Compound & Symmetry & Method & Result \\
\hline
PtSiBi & No. 166 & r²SCAN+rVV10 & interband part of Im ε(ω) at a photon energy of 0.5 eV 61; interband part of Im ε(ω) at a photon energy of 0.75 eV 33; interband part of Im ε(ω) at a photon energy of 1 eV 20; interband part of Im ε(ω) at a photon energy of 1.25 eV 16; interband part of Im ε(ω) at a photon energy of 1.5 eV 23; interband part of Im ε(ω) at a photon energy of 2 eV 18 \\
YZrRu2 & No. 225 & r²SCAN & interband part of Im ε(ω) at a photon energy of 3 eV 15; interband part of Im ε(ω) at a photon energy of 5 eV 10 \\
Zr4AgN2 & No. 63 & r²SCAN & interband part of Im ε(ω) at a photon energy of 3 eV 11; interband part of Im ε(ω) at a photon energy of 5 eV 7.7 \\
In3GaBi4 & P-43m & r²SCAN+rVV10 & interband part of Im ε(ω) at a photon energy of 3 eV 27; interband part of Im ε(ω) at a photon energy of 5 eV 5.6 \\
Sr2CaSn5 & No. 63 & r²SCAN & interband part of Im ε(ω) at a photon energy of 0.5 eV 28; interband part of Im ε(ω) at a photon energy of 0.75 eV 31; interband part of Im ε(ω) at a photon energy of 1 eV 27; interband part of Im ε(ω) at a photon energy of 1.25 eV 24; interband part of Im ε(ω) at a photon energy of 1.5 eV 26; interband part of Im ε(ω) at a photon energy of 2 eV 27 \\
Pd2PtAg5 & No. 71 & r²SCAN & interband part of Im ε(ω) at a photon energy of 3 eV 9.7; interband part of Im ε(ω) at a photon energy of 5 eV 4.2 \\
Ba3Zn2Sb2As2 & No. 12 & r²SCAN+rVV10 & interband part of Im ε(ω) at a photon energy of 0.5 eV 2.8; interband part of Im ε(ω) at a photon energy of 0.75 eV 1.2; interband part of Im ε(ω) at a photon energy of 1 eV 1.5; interband part of Im ε(ω) at a photon energy of 1.25 eV 2.3; interband part of Im ε(ω) at a photon energy of 1.5 eV 2.4; interband part of Im ε(ω) at a photon energy of 2 eV 5.8 \\
Sc2AuZn3 & No. 69 & r²SCAN & interband part of Im ε(ω) at a photon energy of 3 eV 8.2; interband part of Im ε(ω) at a photon energy of 5 eV 11 \\
La4Sn2O & No. 139 & r²SCAN & interband part of Im ε(ω) at a photon energy of 3 eV 12; interband part of Im ε(ω) at a photon energy of 5 eV 6.6 \\
La3Ru2Au & No. 123 & r²SCAN & interband part of Im ε(ω) at a photon energy of 0.5 eV 61; interband part of Im ε(ω) at a photon energy of 0.75 eV 45; interband part of Im ε(ω) at a photon energy of 1 eV 37; interband part of Im ε(ω) at a photon energy of 1.25 eV 32; interband part of Im ε(ω) at a photon energy of 1.5 eV 27; interband part of Im ε(ω) at a photon energy of 2 eV 23 \\
Ca2LaPt2 & No. 11 & r²SCAN & interband part of Im ε(ω) at a photon energy of 3 eV 8.5; interband part of Im ε(ω) at a photon energy of 5 eV 6.4 \\
TaW4 & I4/m & r²SCAN & interband part of Im ε(ω) at a photon energy of 3 eV 19; interband part of Im ε(ω) at a photon energy of 5 eV 19 \\
Ca2Pd2Ga & Immm & r²SCAN & interband part of Im ε(ω) at a photon energy of 0.5 eV 92; interband part of Im ε(ω) at a photon energy of 0.75 eV 44; interband part of Im ε(ω) at a photon energy of 1 eV 24; interband part of Im ε(ω) at a photon energy of 1.25 eV 19; interband part of Im ε(ω) at a photon energy of 1.5 eV 11; interband part of Im ε(ω) at a photon energy of 2 eV 8.3 \\
Nb8In & No. 139 & r²SCAN & interband part of Im ε(ω) at a photon energy of 3 eV 17; interband part of Im ε(ω) at a photon energy of 5 eV 16 \\
ZrPt7Si2 & No. 139 & r²SCAN & interband part of Im ε(ω) at a photon energy of 0.5 eV 19; interband part of Im ε(ω) at a photon energy of 0.75 eV 27; interband part of Im ε(ω) at a photon energy of 1 eV 28; interband part of Im ε(ω) at a photon energy of 1.25 eV 19; interband part of Im ε(ω) at a photon energy of 1.5 eV 21; interband part of Im ε(ω) at a photon energy of 2 eV 31 \\
RuIr5Ga6 & No. 71 & r²SCAN & interband part of Im ε(ω) at a photon energy of 3 eV 13; interband part of Im ε(ω) at a photon energy of 5 eV 7.0 \\
Y3AuAl3Sn2 & No. 189 & r²SCAN & interband part of Im ε(ω) at a photon energy of 3 eV 17; interband part of Im ε(ω) at a photon energy of 5 eV 6.4 \\
Ba2Ag5In4 & No. 69 & r²SCAN & interband part of Im ε(ω) at a photon energy of 0.5 eV 48; interband part of Im ε(ω) at a photon energy of 0.75 eV 52; interband part of Im ε(ω) at a photon energy of 1 eV 41; interband part of Im ε(ω) at a photon energy of 1.25 eV 30; interband part of Im ε(ω) at a photon energy of 1.5 eV 25; interband part of Im ε(ω) at a photon energy of 2 eV 18 \\
Sc4PS3 & No. 139 & r²SCAN & interband part of Im ε(ω) at a photon energy of 3 eV 3.4; interband part of Im ε(ω) at a photon energy of 5 eV 6.7 \\
Fe3Co4 & No. 166 & r²SCAN & interband part of Im ε(ω) at a photon energy of 0.5 eV 56; interband part of Im ε(ω) at a photon energy of 0.75 eV 29; interband part of Im ε(ω) at a photon energy of 1 eV 18; interband part of Im ε(ω) at a photon energy of 1.25 eV 19; interband part of Im ε(ω) at a photon energy of 1.5 eV 20; interband part of Im ε(ω) at a photon energy of 2 eV 17 \\
LaMg2Pd4Zn & No. 166 & r²SCAN & interband part of Im ε(ω) at a photon energy of 3 eV 9.0; interband part of Im ε(ω) at a photon energy of 5 eV 4.7 \\
Ba2MgAu6Al & No. 166 & r²SCAN & interband part of Im ε(ω) at a photon energy of 0.5 eV 40; interband part of Im ε(ω) at a photon energy of 0.75 eV 33; interband part of Im ε(ω) at a photon energy of 1 eV 28; interband part of Im ε(ω) at a photon energy of 1.25 eV 31; interband part of Im ε(ω) at a photon energy of 1.5 eV 17; interband part of Im ε(ω) at a photon energy of 2 eV 15 \\
Ba2Au3Al & Pmm2 & r²SCAN & interband part of Im ε(ω) at a photon energy of 0.5 eV 69; interband part of Im ε(ω) at a photon energy of 0.75 eV 37; interband part of Im ε(ω) at a photon energy of 1 eV 24; interband part of Im ε(ω) at a photon energy of 1.25 eV 22; interband part of Im ε(ω) at a photon energy of 1.5 eV 15; interband part of Im ε(ω) at a photon energy of 2 eV 9.1 \\
BaMg3In3 & Pmmn & r²SCAN & interband part of Im ε(ω) at a photon energy of 0.5 eV 47; interband part of Im ε(ω) at a photon energy of 0.75 eV 25; interband part of Im ε(ω) at a photon energy of 1 eV 22; interband part of Im ε(ω) at a photon energy of 1.25 eV 30; interband part of Im ε(ω) at a photon energy of 1.5 eV 39; interband part of Im ε(ω) at a photon energy of 2 eV 33 \\
TiMnB4 & No. 191 & r²SCAN & interband part of Im ε(ω) at a photon energy of 0.5 eV 56; interband part of Im ε(ω) at a photon energy of 0.75 eV 44; interband part of Im ε(ω) at a photon energy of 1 eV 36; interband part of Im ε(ω) at a photon energy of 1.25 eV 37; interband part of Im ε(ω) at a photon energy of 1.5 eV 29; interband part of Im ε(ω) at a photon energy of 2 eV 21 \\
DyPdZn & No. 189 & r²SCAN & interband part of Im ε(ω) at a photon energy of 3 eV 10; interband part of Im ε(ω) at a photon energy of 5 eV 6.1 \\
Hf5MnRh4 & No. 123 & r²SCAN & interband part of Im ε(ω) at a photon energy of 3 eV 13; interband part of Im ε(ω) at a photon energy of 5 eV 13 \\
Ca3PtN & No. 62 & r²SCAN & interband part of Im ε(ω) at a photon energy of 0.5 eV 22; interband part of Im ε(ω) at a photon energy of 0.75 eV 13; interband part of Im ε(ω) at a photon energy of 1 eV 5.9; interband part of Im ε(ω) at a photon energy of 1.25 eV 4.0; interband part of Im ε(ω) at a photon energy of 1.5 eV 4.5; interband part of Im ε(ω) at a photon energy of 2 eV 5.6 \\
Sc3IrSi3 & No. 12 & r²SCAN & interband part of Im ε(ω) at a photon energy of 3 eV 15; interband part of Im ε(ω) at a photon energy of 5 eV 10 \\
Ba2AgAu2 & No. 12 & r²SCAN & interband part of Im ε(ω) at a photon energy of 3 eV 4.6; interband part of Im ε(ω) at a photon energy of 5 eV 5.2 \\
Ta6W5Ir & No. 71 & r²SCAN & interband part of Im ε(ω) at a photon energy of 3 eV 18; interband part of Im ε(ω) at a photon energy of 5 eV 18 \\
Sc3Ni2Al & No. 227 & r²SCAN & interband part of Im ε(ω) at a photon energy of 3 eV 14; interband part of Im ε(ω) at a photon energy of 5 eV 6.4 \\